Q: What does GAM give for the (100) surface of Ta4W in I4/m (7.3 Å film)?
A: The surface energy is 3.73 J/m2.

Task: estimate the r2SCAN result for the Ce2 N2 Se1 (10-11) surface in P-3m1 (film thickness 9.1 Å).
Answer: electron affinity 1.67 eV

Task: estimate the HSE06+D3 result for a sheet of AlIn2Se3 in P1 (1 layer).
Answer: mean distance to the nearest neighbour 2.492 Å, height between the outermost atoms 5.162 Å and lattice constant a 6.784 Å

Task: estimate the HSE06 result for a Nb dopant on a Zr site in Zr-Pd-Al compound Zr2PdAl3 in R-3m (substitution level 1/8).
Answer: density of states within about 0.4 eV of the Fermi level 0.618 states/eV per atom

Q: What does HISS give for a (101) slab of Pd-Al compound Pd2Al in I4/mmm (film thickness 14.1 Å) (remark: doubtful)?
A: The density of states within about 0.2 eV of the Fermi level is 0.307 states/eV per atom.

Task: estimate the r2SCAN+rVV10 result for Se substituting for P in CaRuFeP2 in I-4m2 (1 in 10).
Answer: substitution energy 1.21 eV

Q: What does r2SCAN give for a Na dopant on a Zr site (18-fold site) in zirconium ruthenium silicide (Zr2Ru12Si7) in P-6 (substitution level 1/4)?
A: The lattice constant a is 9.458 Å, the lattice constant c is 3.900 Å, the mean distance from the doped site to its 18 nearest neighbours is 3.166 Å and the change in volume per atom is 0.580 %.

Task: estimate the HSEsol result for a (010) slab of magnesium beryllium selenide (MgBe2Se3) in Cc (film thickness 17.3 Å).
Answer: ionization potential 6.39 eV

Task: estimate the PBEsol result for a (110) slab of Nb-Mn-Al compound Nb4Mn5Al in P4/mmm (film thickness 8.6 Å).
Answer: work function 4.55 eV

Task: estimate the BEEF-vdW result for a thin (10-10)-oriented layer of Co-Sn compound CoSn (about 10 Å thick, with lead in place of the outermost tin).
Answer: density of states within about 0.2 eV of the Fermi level 0.987 states/eV per atom, spin polarisation near the Fermi level -53.68 % and largest spin moment on one atom 1.066 μB

Q: What does PBEsol give for MgCd2SSe2 in Cmc21?
A: The bulk modulus is 53 GPa.

Task: estimate the HISS result for As1 Na1 Ni1 O4 in R-3.
Answer: computed widest gap near the Fermi level 5.730 eV, computed gap between filled and empty levels 5.730 eV and largest spin moment on one atom 1.778 μB